DFT results

At the r2SCAN+U level, KCu(HSeO<sub>3</sub>)<sub>2</sub>Br in P2/c shows a theoretical bandgap of 1.9 eV.
According to HSE06, Na<sub>2</sub>GaBSe<sub>4</sub> in I-4 has a theoretical bandgap of 3.1 eV.
According to HSE06, ZnBeTe<sub>2</sub> in I-42d has a theoretical bandgap of 2.8 eV.
At the HSE06 level, Pb<sub>2</sub>HgO<sub>2</sub>BrCl in Cm shows a theoretical bandgap of 3.2 eV.
According to HSE06, YFe<sub>2</sub>Co<sub>2</sub>B in Cmm2 has a theoretical bandgap of 0.0 eV.
At the r²SCAN level, alumina in Cmc2<sub>1</sub> shows a theoretical bandgap of 5.0 eV. Experimentally, Al2O3 (phase not stated) has a band gap of 8.8 eV (direct).
According to r2SCAN+rVV10, Na<sub>3</sub>SrEu<sub>2</sub>Sb<sub>2</sub>As in Amm2 has a theoretical bandgap of 0.0 eV.
According to HSE06, RbBSe<sub>3</sub> in P2<sub>1</sub>/c has a theoretical bandgap of 2.5 eV.